First-principles data

crystal & space group & method & theoretical energy gap [eV] \\
\hline
Ta$_{2}$PdSi & I4/mcm & GGA-PBE & 0.00 \\
scheelite-type BaWO4 & I41/a & PBE0 & 7.19 \\